Simulation summary

Q: What does DFT-LDA give for a (110) superlattice of rock-salt MgO and BeO (3 and 1 cation planes in turn, stress-free, space group Pm, pseudocubic axes a ≤ b) (remark: the same calculation in PBEsol on the r2SCAN+rVV10 structure missed its lab check)?
A: The high-frequency dielectric constant along a is 3.11, the ion-clamped dielectric constant along b is 3.11 and the clamped-ion dielectric constant in the c direction is 3.12.

Q: What does DFT-LDA give for rutile-phase TiO2 ((001) film strained to 50% of the lattice mismatch with IrO2, space group P42/mnm, ideal rutile axes with a ≤ b) (remark: the same calculation in PBEsol on the r2SCAN+rVV10 structure missed its lab check)?
A: The high-frequency dielectric constant along a is 7.57, the ion-clamped dielectric constant along b is 7.57 and the clamped-ion dielectric constant in the c direction is 8.78.

Task: estimate the DFT-LDA result for rutile TiO2 with 1 Dy_Ti and 1 H_i per 8-f.u. cell (most stable of the configurations tested, unstressed P1 structure, axes as in ideal rutile with a ≤ b) (remark: the same calculation in PBEsol on the r2SCAN+rVV10 structure missed its lab check).
Answer: high-frequency dielectric constant along a 6.40, ion-clamped dielectric constant along b 6.44 and clamped-ion dielectric constant in the c direction 7.21

Q: What does GGA-PBEsol give for perovskite GdScO3 ((001) film at -2% biaxial strain, space group P21/m, pseudocubic axes a ≤ b) (remark: the same calculation in PBEsol on the r2SCAN+rVV10 structure missed its lab check)?
A: The high-frequency dielectric constant along a is 4.96, the ion-clamped dielectric constant along b is 4.67 and the clamped-ion dielectric constant in the c direction is 4.95.

Task: estimate the GGA-PBEsol result for perovskite CaTiO3 with 4 La for Ca and 4 Al for Ti in 8 formula units (one quasi-random cell, stress-free, space group P1, pseudocubic axes a ≤ b ≤ c) (remark: the same calculation in PBEsol on the r2SCAN+rVV10 structure missed its lab check).
Answer: high-frequency dielectric constant along a 5.26, ion-clamped dielectric constant along b 5.25 and clamped-ion dielectric constant in the c direction 5.31

Q: What does PBEsol on r²SCAN+rVV10 geometries give for TiO2 in the rutile structure with Nd on 2 of the Ti sites and 1 O site left vacant in 16 formula units (most stable of the configurations tested, unstressed P1 structure, axes as in ideal rutile with a ≤ b) (remark: this method missed its lab check; the rutile cell is partly reconstructed; the rutile cell can't hold a distortion that may lower it)?
A: The high-frequency dielectric constant along a is 6.09, the ion-clamped dielectric constant along b is 6.16 and the clamped-ion dielectric constant in the c direction is 6.99.

Q: What does GGA-PBEsol give for rutile TiO2 with 2 Sc for Ti and 2 Cl for O in 8 formula units (lowest arrangement found, stress-free, space group Imma, the ideal rutile cell's axes a ≤ b) (remark: the same calculation in PBEsol on the r2SCAN+rVV10 structure missed its lab check; its symmetry isn't settled)?
A: The high-frequency dielectric constant along a is 6.21, the ion-clamped dielectric constant along b is 6.21 and the clamped-ion dielectric constant in the c direction is 6.97.

Q: What does PBEsol on r²SCAN+rVV10 geometries give for rutile TiO2 ((100) film at 0% biaxial strain, space group P42/mnm, the ideal rutile cell's axes) (remark: this method missed its lab check)?
A: The high-frequency dielectric constant along a is 7.40, the ion-clamped dielectric constant along b is 7.40 and the clamped-ion dielectric constant in the c direction is 8.85.

Q: What does DFT-LDA give for an anatase TiO2 supercell of 8 formula units with 4 Ga and 4 Sb substituting for Ti (space group P2/c, lowest-energy configuration sampled, fully relaxed at zero pressure, a ≤ b in the parent anatase frame) (remark: the same calculation in PBEsol on the r2SCAN+rVV10 structure missed its lab check)?
A: The high-frequency dielectric constant along a is 4.08, the ion-clamped dielectric constant along b is 4.08 and the clamped-ion dielectric constant in the c direction is 4.14.

Task: estimate the PBEsol on r²SCAN+rVV10 geometries result for (Zn + W)-doped rutile TiO2 (8-f.u. cell, Ti sites substituted with 1 Zn and 1 W) (most stable ordering identified (Cm), optimized at zero stress, undistorted rutile axes labeled so that a ≤ b) (remark: this method missed its lab check; functionals give different space groups).
Answer: high-frequency dielectric constant along a 6.89, ion-clamped dielectric constant along b 6.89 and clamped-ion dielectric constant in the c direction 7.39

Q: What does GGA-PBEsol give for rutile TiO2 with 1 La for Ti and 1 Cl for O in 8 formula units (lowest arrangement found, stress-free, space group Imm2, the ideal rutile cell's axes a ≤ b) (remark: the same calculation in PBEsol on the r2SCAN+rVV10 structure missed its lab check)?
A: The high-frequency dielectric constant along a is 5.77, the ion-clamped dielectric constant along b is 5.77 and the clamped-ion dielectric constant in the c direction is 6.51.

Q: What does GGA-PBEsol give for the 8-formula-unit CaTiO3 perovskite supercell with 1 Ge substituted for Ti (equilibrium P-1 lattice, pseudocubic axes a, b, c from shortest to longest) (remark: the same calculation in PBEsol on the r2SCAN+rVV10 structure missed its lab check)?
A: The high-frequency dielectric constant along a is 6.00, the ion-clamped dielectric constant along b is 6.03 and the clamped-ion dielectric constant in the c direction is 6.02.

Task: estimate the GGA-PBEsol result for a (111) superlattice of perovskite SrTiO3 and CaZrO3 (2 and 2 cation planes in turn, stress-free, space group R3, pseudocubic axes a ≤ b ≤ c) (remark: the same calculation in PBEsol on the r2SCAN+rVV10 structure missed its lab check).
Answer: high-frequency dielectric constant along a 5.13, ion-clamped dielectric constant along b 5.14 and clamped-ion dielectric constant in the c direction 5.13

Task: estimate the DFT-LDA result for an anatase TiO2 supercell of 8 formula units with 1 Zn and 2 Ta substituting for Ti (most stable configuration found, fully relaxed cell, Cm symmetry, parent anatase axes a ≤ b) (remark: the same calculation in PBEsol on the r2SCAN+rVV10 structure missed its lab check).
Answer: high-frequency dielectric constant along a 6.22, ion-clamped dielectric constant along b 6.17 and clamped-ion dielectric constant in the c direction 5.58

Task: estimate the DFT-LDA result for Sn-substituted anatase TiO2 (1 Sn on Ti sites per 8 formula units) (pseudomorphic (001) layer, biaxial strain ε_∥ = -2%, P-42m, indexed on the ideal anatase cell with b ≥ a) (remark: the same calculation in PBEsol on the r2SCAN+rVV10 structure missed its lab check; its symmetry isn't settled).
Answer: high-frequency dielectric constant along a 6.33, ion-clamped dielectric constant along b 6.33 and clamped-ion dielectric constant in the c direction 5.80

Task: estimate the PBEsol on r²SCAN+rVV10 geometries result for rutile TiO2 with 1 Lu_Ti and 1 H_i per 8-f.u. cell (most stable of the configurations tested, unstressed P1 structure, axes as in ideal rutile with a ≤ b) (remark: this method missed its lab check).
Answer: high-frequency dielectric constant along a 6.33, ion-clamped dielectric constant along b 6.39 and clamped-ion dielectric constant in the c direction 7.20